| Compound | Theory | Superconducting temperature by anisotropic Eliashberg theory in r2SCAN, with any correction for spin-orbit coupling [K] |
|---|---|---|
| C40 TiSi2 | anisotropic Eliashberg theory in r²SCAN | 0.1 |